Calculated properties

HNEt2 adsorbed on bare Cu(111), non-dissociative adsorption, θ = 1.14 nm⁻² by vdW-DF2 -> shortest bond from adsorbate N to surface Cu 2.30 Å
clean C54-TiSi2(001), surface Ti atom (bonded to 6 Si, and to 2 O of the adsorbate; 0.1 Å above the adsorbate-free surface's top heavy atom) beside intact adsorbed RuO4, at a coverage of 0.64/nm² by RPBE ΔSCF on r²SCAN+rVV10 geometries (remark: its lab check passed, but had no case like this; the thin slab distorts; the surface is metastable, as it has a lower form; partly dissociated, with a bond stretched by over 18%; at best metastable, as a reacted form is lower; a bond of the surface opens) -> core-level Ti 2p3/2 binding-energy shift (relative to the substrate's own line) 0.95 eV
amorphous phase of In-Ga-Zn-O with 2:2:1 cation stoichiometry, O atom (bonded to 2 In and 1 Zn at 1.97 to 2.15 Å), quenched structure 5, no defects by LAK on r²SCAN geometries (remark: such values missed their lab check; a learned potential made the glass) -> quadrupole coupling C_Q of ¹⁷O 5.27 MHz
HfO2/SiO2 on s-Si0.5Ge0.5(001) (pseudomorphic to Si), Si atom (bonded to 4 Si at 2.34 to 2.37 Å; 1.9 Å into the Si0.5Ge0.5 from the Si0.5Ge0.5/SiO2 interface at the channel's upper face) in a stack by PBEsol ΔSCF on HSE06 geometries (remark: atoms' shifts narrowly missed their lab check; one small model of the interface; the alloy is an ordered stand-in; the frozen core made Si's shifts 12% too large in test molecules) -> core-level Si 2p binding-energy shift (relative to the mean line inside the Si0.5Ge0.5) -0.15 eV, initial-state part of the Si 2p shift (relative to the mean line inside the Si0.5Ge0.5) -0.33 eV, final-state (screening) part of the Si 2p shift (relative to the mean line inside the Si0.5Ge0.5) 0.18 eV
gaseous AlMe(OiPr), name: isopropoxo(methyl)aluminium by CCSD(T)//ωB97X-D3(BJ) (remark: not checked against measurements) -> vertical ionization energy 7.19 eV, adiabatic ionization energy 6.27 eV, vertical electron affinity 0.90 eV, adiabatic electron affinity 1.22 eV, anion vertical detachment energy 1.47 eV
α-AlF3(01-12) with a single AlF3 ad-unit, reaction Al* + F* + Sn(acac)2(g) → Al(acac)* + SnF(acac)(g) at the added Al atom (originally bonded to 5 F), surface unit cell of 1.92 nm² by HSE06-D3(BJ)//r²SCAN+rVV10 (remark: not checked against measurements; a state may be metastable) -> reaction energy of the ligand's uptake -0.90 eV
W45N30O25 (amorphous), quenched from the melt by LDA on PBEsol geometries (remark: not fully relaxed; a learned potential made the glass) -> density of states at the Fermi level 0.37 states/(eV atom)
acetic acid adsorbed on bare cubic TaN(100), distorted, coverage 0.65 per nm², reacted: split into C2H3O (on Ta) and OH (on Ta), 1 C-O bond opened by rev-vdW-DF2 (remark: the same calculation in r2SCAN+rVV10 missed its lab check; the thin slab distorts; the surface is metastable, as it has a lower form; other products may be lower) -> reactive adsorption energy from the gas (negative if exothermic) -2.84 eV
Mo(CO)6 adsorbed on dried amorphous SiO2, with strained, exposed Si and 1.4 free OH per nm², coverage 0.69 per nm², intact by r²SCAN+rVV10 (remark: one small patch, and a learned potential made the glass; the surface is metastable, as it has a lower form) -> shortest nonbonded distance from adsorbate O to surface Si 3.14 Å
initially bare rutile TiO2(110), after replacing 5.2 O per nm² by 2 Cl each, 1.15 nm² cell by rev-vdW-DF2//r²SCAN+rVV10 (remark: a rebuilt layer, which a real surface needn't reach; sensitive to the slab's thickness) -> shift of the vacuum level from the unmodified surface (against the potential deep in the slab) 0.99 eV
antiperovskite Ti3InC by r²SCAN + Boltzmann transport with electron-phonon scattering (remark: this method missed its lab check) -> phonon-limited resistivity at 295 K 43.1 μΩ cm, electron mean free path at 295 K, as ρλ over the phonon-limited resistivity 3.85 nm
rhombohedral Sb2Te3, P incorporated on the Te sublattice, at the 6c position, 3 × Sb at ⟨d⟩ = 3.00 Å, Δμ = 0 for every species exchanged, relative to its elemental phase by r²SCAN+rVV10 with HSE06 band edges (remark: an unsure finite-size correction; not checked against measurements) -> formation energy with Fermi level in mid gap 0.63 eV, most stable charge with Fermi level in mid gap -1 e
polar orthorhombic (Pca21) ZrO2 with Gd on 6.25% of the cation sites, Ge on 3.12% of the cation sites and compensating vacancies on 1.56% of the O sites, stress-free, one quasi-random Zr29Gd2GeO63 cell, single domain, axis 1 the long one and 3 along the polarization as counted from fluorite by DFT (PBEsol) (remark: not checked against measurements) -> elastic constant C44 62 GPa, elastic constant C55 58 GPa, elastic constant C66 97 GPa
bare cobalt(0001), reaction [C2H5O]* + Hf(NMe2)4 → NMe2* + [C2H5O]Hf(NMe2)3 (Hf(NMe2)4 = tetrakis(dimethylamido)hafnium) at a full inhibitor layer of ethanol (bound by EtOH → C2H5O* + ½ H2; 5.4 per nm²), less one molecule per cell,, 1.47 nm² surface unit cell by r²SCAN+rVV10 (remark: not checked against measurements; an unconfirmed saddle; the reference layer relaxed to a lower form) -> transition-state energy (relative to the separated reactants) 0.66 eV, activation barrier (from the adsorbed state) 1.32 eV
reaction TiCpCl2* → TiCl2* + (Cp)* on Al-terminated Al3Ti(110) by r²SCAN+rVV10//rev-vdW-DF2 (remark: the same calculation in rev-vdW-DF2 missed its lab check; may include the slab's own magnetism; DFT didn't follow the whole path; an earlier saddle may be higher) -> activation barrier from the adsorbed reactant 1.55 eV
amorphous In-Ga-Zn oxide (In:Ga:Zn = 1:1:4), Zn atom (neighbours O at 1.89, 1.90 and 1.95 Å; nearest metal Zn at 3.11 Å; 2.48 Å from the defect) at an O vacancy (charge +2; the missing O was bonded to 1 In and 3 Zn; nearest metals In at 1.6 Å, Zn at 2.5 Å, Zn at 2.5 Å, Zn at 2.7 Å and Ga at 3.0 Å) by HSE06 ΔSCF on r²SCAN geometries (remark: not checked against measurements; a learned potential made the glass; without the cell's charged background, about 0.2 eV higher per unit of positive charge) -> core-level Zn 2p binding-energy shift (relative to its element's mean in the defect-free film) 0.87 eV
a-Al2O3 (7.2 OH/nm²), inhibitor layer of tris(dimethylamino)(methyl)silane (bound by SiMe(NMe2)3 + H* → SiC5H15N2* + C2H7N), 0.9 molecules per nm² in a 1.11 nm² surface cell by r²SCAN+rVV10 (remark: one patch of a glass that a learned potential made; the slab has a lower form) -> mean length of the Si-O bonds to the surface 1.60 Å, mean Bader charge of a molecule's largest adsorbed fragment 0.90 e, change in the cell's dipole moment from the uninhibited surface (positive if its positive end points outward) 0.22 e Å
bare molybdenum(110), reaction Ru(EtCp)(NC4H4) → C11H12NRu* + H* (by C-H scission; Ru(EtCp)(NC4H4) = (ethylcyclopentadienyl)(pyrrolyl)ruthenium), 1.12 nm² surface unit cell, gas-phase pressure of 10 Pa by transition-state theory on rev-vdW-DF2//r²SCAN+rVV10 (remark: this method missed its lab check on sticking probabilities; the adsorbed molecule has a nearly broken bond; with estimated vibrations) -> log10 of the net rate per site in s⁻¹, ignoring competing reactions (150 °C) 4.2, log10 of the net rate per site in s⁻¹, ignoring competing reactions (250 °C) 4.2, log10 of the net rate per site in s⁻¹, ignoring competing reactions (350 °C) 4.1, log10 of the net rate per site in s⁻¹, ignoring competing reactions (450 °C) 4.1
gaseous IrBr4⁻, triplet, anion of: iridium tetrabromide by B2GP-PLYP-D3(BJ)//ωB97X-D3(BJ) (remark: the singlet is spin-contaminated, so the true gap is probably about twice this) -> electronic energy of the singlet relative to the triplet 0.25 eV
I4/mmm Pt2Si(112) with a flat, clean surface, (1×1) surface cell by LAK + Boltzmann transport (remark: the same calculation in r2SCAN missed its lab check on pure metals) -> diffuseness 1 - p of electron scattering (share of drift momentum lost, 0 if specular) 0.777, added resistivity times thickness per surface of a thick film (averaged over current directions) 23.28 μΩ cm nm, added resistivity times thickness per surface of a thick film (current along [11-1]) 20.63 μΩ cm nm, added resistivity times thickness per surface of a thick film (current along [1-10]) 25.91 μΩ cm nm, diffuseness 1 - p of electron scattering (share of drift momentum lost, 0 if specular) (before relaxation) 0.794, added resistivity times thickness per surface of a thick film (if it were fully diffuse) 29.96 μΩ cm nm
otherwise clean Si(001)-2×1 at ε∥ = −1.5%, reaction Cl* + H* → HCl(g) (recombinative desorption) at neighbouring atoms of two dimers in one row (Si-Cl and Si-H), surface cell area 2.29 nm² by HSE06-D3(BJ)//r²SCAN+rVV10 (remark: not checked against measurements; a state with two lone dangling bonds may have a lower, spin-polarized form) -> reaction energy (to the separated products) 2.60 eV
Co single atom on defective free-standing 1H-WSe2 monolayer with a seven-atom vacancy (1 W + its 6 Se neighbours), as adsorbed by r²SCAN+rVV10 (remark: this method missed its lab check) -> distance from the sheet's mid-plane 0.00 Å
bare AlN (10-10) substrate, reacted acetic acid (split into C2H3O2 (on Al) and H (on N)), at a coverage of 1.08/nm² by r²SCAN on r²SCAN+rVV10 geometries (remark: other products may be lower) -> shift of the vacuum level by the adsorbate (relative to the adsorbate-free surface) -0.74 eV
EI fragmentation NiCl + e⁻ → Cl⁺ + Ni + 2e⁻ in the gas phase by r²SCAN-D4//ωB97X-D3(BJ) (remark: not checked against measurements; the double hybrid and the other functionals disagree; an electronic state is unsure) -> thermochemical threshold energy at 0 K 16.82 eV